First-principles data

Task: estimate the r²SCAN+rVV10 shifted to the HSE06 gap result for MoTaS4 in Cm.
Answer: long-wavelength refractive index 4.90, high-frequency dielectric constant ε_∞ 24.0, refractive index at a wavelength of 589 nm 2.98, optical anisotropy Δn in the long-wavelength limit 2.061, birefringence (λ = 589 nm) 0.737 and direct absorption onset at α = 1 μm⁻¹ 0.75 eV

Q: What does r²SCAN+U shifted to the HSE06 gap give for Cs3VCl6·4H2O in Immm?
A: The long-wavelength refractive index is 1.57, the high-frequency dielectric constant ε_∞ is 2.46, the refractive index at a wavelength of 589 nm is 1.59, the optical anisotropy Δn in the long-wavelength limit is 0.047, the birefringence (λ = 589 nm) is 0.050 and the V_d is 51.

Task: estimate the r²SCAN+rVV10 shifted to the HSE06 gap result for UI2Br4 in P-1.
Answer: long-wavelength refractive index 2.33, high-frequency dielectric constant ε_∞ 5.41, refractive index at a wavelength of 589 nm 3.15, optical anisotropy Δn in the long-wavelength limit 0.265, birefringence (λ = 589 nm) 1.309 and direct absorption onset at α = 1 μm⁻¹ 2.03 eV

Q: What does r²SCAN shifted to the HSE06 gap give for RbNaSnF6 in P-31c?
A: The long-wavelength refractive index is 1.35, the high-frequency dielectric constant ε_∞ is 1.83, the refractive index at a wavelength of 589 nm is 1.36, the optical anisotropy Δn in the long-wavelength limit is 0.005, the birefringence (λ = 589 nm) is 0.005 and the V_d is 91.

Task: estimate the r²SCAN+rVV10 shifted to the HSE06 gap result for Y4Te3Se2S2 in C2/m.
Answer: long-wavelength refractive index 2.75, high-frequency dielectric constant ε_∞ 7.57, refractive index at a wavelength of 589 nm 3.21, optical anisotropy Δn in the long-wavelength limit 0.256, birefringence (λ = 589 nm) 0.753 and direct absorption onset at α = 1 μm⁻¹ 2.13 eV

Q: What does r²SCAN shifted to the HSE06 gap give for YAg2AsSe4 in P2/m?
A: The long-wavelength refractive index is 3.92, the high-frequency dielectric constant ε_∞ is 15.4, the refractive index at a wavelength of 589 nm is 5.54, the optical anisotropy Δn in the long-wavelength limit is 0.374, the birefringence (λ = 589 nm) is 1.186 and the direct absorption onset at α = 1 μm⁻¹ is 1.04 eV.

Task: estimate the r²SCAN+rVV10 shifted to the HSE06 gap result for C12H12Br2CdN2O2 in P-1.
Answer: long-wavelength refractive index 1.88, high-frequency dielectric constant ε_∞ 3.53, refractive index at a wavelength of 589 nm 1.94, optical anisotropy Δn in the long-wavelength limit 0.353, birefringence (λ = 589 nm) 0.426 and V_d 18

Q: What does r²SCAN shifted to the HSE06 gap give for Ta4Na2O11 in R-3c?
A: The long-wavelength refractive index is 2.09, the high-frequency dielectric constant ε_∞ is 4.37, the refractive index at a wavelength of 589 nm is 2.14, the optical anisotropy Δn in the long-wavelength limit is 0.072, the birefringence (λ = 589 nm) is 0.083 and the V_d is 28.

Task: estimate the r²SCAN+rVV10 shifted to the HSE06 gap result for PbCaSr2Se4 in P2/m.
Answer: long-wavelength refractive index 2.48, high-frequency dielectric constant ε_∞ 6.17, refractive index at a wavelength of 589 nm 2.67, optical anisotropy Δn in the long-wavelength limit 0.030, birefringence (λ = 589 nm) 0.048 and V_d 10

Task: estimate the r²SCAN+rVV10 shifted to the HSE06 gap result for SnRb2Br5Cl in I4mm.
Answer: long-wavelength refractive index 1.86, high-frequency dielectric constant ε_∞ 3.46, refractive index at a wavelength of 589 nm 1.93, optical anisotropy Δn in the long-wavelength limit 0.024, birefringence (λ = 589 nm) 0.031 and direct absorption onset at α = 1 μm⁻¹ 2.91 eV

Task: estimate the r²SCAN+rVV10 shifted to the HSE06 gap result for SnSr4Se5 in I4.
Answer: long-wavelength refractive index 2.49, high-frequency dielectric constant ε_∞ 6.18, refractive index at a wavelength of 589 nm 2.79, optical anisotropy Δn in the long-wavelength limit 0.107, birefringence (λ = 589 nm) 0.421 and direct absorption onset at α = 1 μm⁻¹ 2.53 eV

Task: estimate the r²SCAN+rVV10 shifted to the HSE06 gap result for TaP4S4Cl5 in P-1.
Answer: long-wavelength refractive index 2.25, high-frequency dielectric constant ε_∞ 5.04, refractive index at a wavelength of 589 nm 2.38, optical anisotropy Δn in the long-wavelength limit 0.022, birefringence (λ = 589 nm) 0.045 and direct absorption onset at α = 1 μm⁻¹ 2.66 eV

Task: estimate the r²SCAN+U shifted to the HSE06 gap result for Mo3Fe2O12 in P-1.
Answer: long-wavelength refractive index 2.08, high-frequency dielectric constant ε_∞ 4.31, refractive index at a wavelength of 589 nm 2.16, optical anisotropy Δn in the long-wavelength limit 0.065, birefringence (λ = 589 nm) 0.072 and V_d 17

Task: estimate the r²SCAN+rVV10 shifted to the HSE06 gap result for C12H11N3O in P21.
Answer: long-wavelength refractive index 1.98, high-frequency dielectric constant ε_∞ 3.90, refractive index at a wavelength of 589 nm 2.18, optical anisotropy Δn in the long-wavelength limit 0.706, birefringence (λ = 589 nm) 1.046 and direct absorption onset at α = 1 μm⁻¹ 3.01 eV

Q: What does r²SCAN shifted to the HSE06 gap+SOC give for Ba2PoF8 in Imm2?
A: The long-wavelength refractive index is 1.70, the high-frequency dielectric constant ε_∞ is 2.90, the refractive index at a wavelength of 589 nm is 1.73, the optical anisotropy Δn in the long-wavelength limit is 0.073, the birefringence (λ = 589 nm) is 0.078 and the V_d is 40.

Q: What does r²SCAN+rVV10 shifted to the HSE06 gap give for LiNaPo in Pnma?
A: The long-wavelength refractive index is 2.46, the high-frequency dielectric constant ε_∞ is 6.04, the refractive index at a wavelength of 589 nm is 2.82, the optical anisotropy Δn in the long-wavelength limit is 0.016, the birefringence (λ = 589 nm) is 0.014 and the direct absorption onset at α = 1 μm⁻¹ is 2.07 eV.